Task: estimate the PBEsol on HSE06 geometries result for a boron–chlorine defect pair (B_{C}–Cl_{C}) in 4H-carborundum (4H polytype, charge -1, spin 1/2, on the hexagonal site of C and the quasi-cubic site of C, about C1 symmetry, nucleus: C with 4 Si at 1.83 to 1.90 Å, 1.83 Å from the atom with the most spin).
Answer: A_iso(¹³C) 21.8 MHz, b(¹³C) (where A∥ = a + 2b) 2.23 MHz and net unpaired spin inside the atomic Voronoi polyhedron 0.034 electrons

Q: What does optB88-vdW//rev-vdW-DF2 give for the reaction MoCp2Cl2* → MoCpCl2* + (Cp)* on Mo(110) precovered with 6.8 Cl per nm² (1.75 nm² cell) (remark: the same calculation in rev-vdW-DF2 missed its lab check on clean surfaces' barriers; the path may rise further; any barrier to entering the layer is left out; only an estimate, as no saddle converged)?
A: The saddle-point energy with respect to the gaseous reactant is -0.28 eV.

Q: What does r2SCAN with semicore states give for an In atom (bonded to 6 O at 2.10 to 2.30 Å) in a-InGaO (In:Ga = 2:1) (defect-free, quenched sample 6) (remark: such values missed their lab check, which had only other elements; a learned potential made the glass)?
A: The C_Q(¹¹⁵In) is 193 MHz.

Q: What does r2SCAN+rVV10 give for an N atom (in C9H17N2O3Ti; bonded to 2 C and Ti; one of 2 alike) of the adsorbed product of the step O-Ti(C5H5)(NMe2)2* + O3 → O-Ti(NMe2)2(C5H5O3)* (earlier: TiCp(NMe2)3 binds at O-H and loses NMe2 as HNMe2) on hydroxylated α-cristobalite SiO2(101) (single silanols, 4.9 OH/nm²) (coverage 0.61 per nm²) (remark: the product may have lower forms)?
A: The shortest N–C bond length is 1.45 Å, the longest N–C bond length is 1.46 Å, the bond distance R(N–Ti) is 1.86 Å and the height above the topmost non-hydrogen atom of the adsorbate-free surface is 1.7 Å.

Q: What does optB88-vdW//rev-vdW-DF2 give for the reaction Zn(hfac)* → Zn* + hfac* on Cu(111) (hfac: hexafluoroacetylacetonate) (remark: this method puts whole depositions too far uphill)?
A: The reaction energy with each species adsorbed separately is 0.75 eV.

Q: What does TASK give for vacant O site near the boundary between Al2O3 and GaN(0001) (1.1 Å into the amorphous Al2O3 from interface 2, the N face, (000-1), of GaN against Al2O3) (remark: one site in one model; shallow levels aren't counted; a nearby site is lower; a lower state of another sort isn't counted; the defect moves or rebonds away from this site; a lower structure may be missing)?
A: The stable charge state at the VBM of GaN is 2 e and the q(E_F = E_CBM), GaN is 0.00 e.

Task: estimate the RPBE on rescaled r2SCAN geometries result for a free-standing 1.14 nm thick (110) film of WSi2 (tungsten silicide) [I4/mmm, no. 139] (5 atomic layers, with 5.6 N atoms/nm² adsorbed in an ordered layer on the top face) (remark: this method missed its lab check on elements' work functions).
Answer: WF (avg. of top and bottom faces) 4.72 eV

Q: What does PBE0-D3(BJ)//ωB97X-D3(BJ) give for gaseous RuO(CH3)Cp(CO) (remark: the singlet is spin-contaminated, so the true gap may be twice this)?
A: The ΔE(triplet → singlet) is 11.0 kJ/mol.

Q: What does r2SCAN+rVV10 give for a Ga dangling bond (backed by two As and one O) near the interface of Al2O3 on Ga-terminated GaAs(001) (0.8 Å into the GaAs from interface 1, the upper cation-terminated (001) face of GaAs against Al2O3, total charge 0, reaction: among the atoms of Ga• + HF, a step that breaks As-Ga, Al-O and F-H and forms Al-F) (remark: one path at one site in one model; a more direct path may be much lower; not checked against measurements)?
A: The relative energy of the transition state (zero: separated neutral dangling bond and HF gas molecule) is -0.30 eV.

Task: estimate the r2SCAN+rVV10 on r2SCAN geometries result for an Ge atom dissolved interstitially in amorphous AlN (charge +4, Fermi level at mid-gap, mean over cells' lowest sites) (remark: not checked against measurements; a learned potential made the glass).
Answer: E_sol (ref. bulk Ge) 4.98 eV and formation energy with μ_Ge set to the energy of an isolated Ge atom 0.92 eV

Task: estimate the r2SCAN on r2SCAN+rVV10 geometries result for an Al atom (in C2H6Al; bonded to 2 C, and to Br of the surface) of reacted AlMe3 (split into C2H6AlBr (with Br from the slab, with no bond to the surface) and CH3 (on Si)) on Br-terminated Si(100)-(2×1) (one Br per dimer atom) (coverage 0.85 per nm²) (remark: other products may be lower).
Answer: ground-state Bader charge of Al 2.24 e, Bader charge on core-ionised Al, counting the hole's positive charge 2.19 e and Bader electrons gained by the adsorbate upon core-hole creation (overestimates the charge transfer) 0.43

Task: estimate the r2SCAN on HSE06 geometries result for an oxygen–oxygen defect pair (O_{C}–O_{C}) in diamond (carbon) (charge -1, spin 1/2, about Cs symmetry, nucleus: C with 4 C at 1.48 to 1.55 Å, 1.48 Å from the atom with the most spin, mean of 2 alike) (remark: in a test radical the isotropic part was over 25% off the all-electron value).
Answer: A_iso(¹³C) -26.4 MHz and b(¹³C) (where A∥ = a + 2b) 1.14 MHz

Task: estimate the hybrid DFT (HSE06) result for a substitutional tin impurity at the yttrium site in cubic yttrium sesquioxide (on the Y site with 6 O neighbours at a mean 2.28 Å, net spin 1 μB at charge -2 and 0 μB at charge -3) (remark: one charge is never the lowest (negative U)).
Answer: transition level ε(2-/3-) measured from the VBM 5.30 eV and transition level ε(2-/3-) measured down from the CBM 0.36 eV

Q: What does r2SCAN with semicore states give for an O atom (bonded to 1 Ga and 3 Zn at 1.89 to 2.17 Å) in amorphous mixed oxide of indium, gallium and zinc in the atomic proportions 1:1:4 (defect-free, quenched sample 5) (remark: such values missed their lab check; a learned potential made the glass)?
A: The nuclear quadrupole coupling constant C_Q of ¹⁷O is 2.53 MHz.

Task: estimate the ωB97M-V//ωB97X-D3(BJ) result for the gas-phase conversion of WOCl3F to WOCl4 via protonolysis by HCl with release of HF (remark: this method missed its lab check on transition metals' reaction enthalpies).
Answer: enthalpy change of the reaction at 298 K 27.1 kJ/mol, ΔG_r at 1 bar and 100 °C 32.3 kJ/mol, ΔG_r at 1 bar and 200 °C 33.7 kJ/mol, ΔG_r at 1 bar and 300 °C 35.1 kJ/mol and ΔG_r at 1 bar and 400 °C 36.5 kJ/mol

Q: What does hybrid DFT (HSE06) give for an N dangling bond plus added F (two Si back-bonds) near the Si3N4/Al0.25Ga0.75N polar-face interfaces (4.6 Å into the amorphous Si3N4 from interface 2, the N face, (000-1), of Al0.25Ga0.75N against Si3N4) (remark: one site in one model; a metastable level; a lower structure may be missing; a nearby site is lower; a lower state of another sort isn't counted; the defect moves or rebonds away from this site; the carrier is trapped on other atoms nearby; this method missed its lab check)?
A: The thermodynamic charge transition level ε(+1/0) referenced to the Al0.25Ga0.75N valence band maximum is 1.41 eV.